First-principles data

Calculations on YScO4 (Cm) (biaxial ε∥ = -1%, (010) plane) with r2SCAN meta-GGA yield a volume of 11.6 Å³ per atom. With DFT (PBEsol), we obtain for CuGa3Bi2Te2 (P-4m2) a lowest optical phonon at the zone centre (negative if imaginary) of 28.23 cm⁻¹, a mean lattice thermal conductivity at 300 K of 7.204 W/(m K), a lattice thermal conductivity across the c axis at 300 K of 7.872 W/(m K) and a mean lattice thermal conductivity at 300 K with a single isotope of each element of 7.288 W/(m K). Calculations on La2Te2S (R-3m) with MACE-MPA-0 (machine-learned potential) (remark: doubtful: it includes the strain energy of another functional's geometry) yield a formation energy of -1.61 eV per atom. Calculations on Mg2Sn2GeO8 (C2) with HSE06 hybrid DFT (remark: doubtful: it includes the strain energy of another functional's geometry) yield an energy of mixing from Mg2Ge3O8 and Mg2Sn3O8 in the C2/m structure of 18.47 meV/atom. With r2SCAN meta-GGA, we obtain for MgTiIrIn (F-43m) a mean electron effective mass of 1.98 electron masses. Calculations on Li3TaSSe3 (R3m) with MACE-MPA-0+D3(BJ) (machine-learned potential) yield a shear modulus (Hill average) of 7.00 GPa, a Young's modulus (Hill average) of 17.83 GPa, an elastic constant C11 of 20.18 GPa, an elastic constant C12 of 5.61 GPa, an elastic constant C13 of 11.57 GPa and an elastic constant C33 of 23.17 GPa. Calculations on HfTi3Sn8 (P422) with DFT (PBEsol) yield a bulk modulus of 66 GPa. With PET-MAD-S 1.6 (machine-learned potential), we obtain for HgBeZn2S2Se2 (P2) a volume of 21.1 Å³ per atom. Calculations on In2GaAlP4 (Pmm2) with DFT (PBEsol) yield a formation energy of -0.32 eV per atom. Calculations on Ti2InAlC (P4/mmm) (at the lattice parameters of Sc2InAlC) with DFT (PBEsol) yield a resistivity at 300 K of 82.3 μΩ cm. Calculations on La2Rh6BC (Fm-3m) (at the lattice parameters of Sm2Rh6BC) with DFT (PBEsol) yield a density of states within about 0.2 eV of the Fermi level of 0.493 states/eV per atom. Calculations on zircon-type yttrium vanadate ([001]–[100] shear strain: +4.5%) with DFT (PBEsol) yield an energy relative to the unstrained cell of 3.806 meV/atom and a shear stress of 2.062 GPa.